Calculated properties

compound & symmetry & method & lowest optical phonon at the zone centre (negative if imaginary) [cm⁻¹] \\
\hline
NbWMo$_{4}$ & Cmmm & r²SCAN & 158.4 \\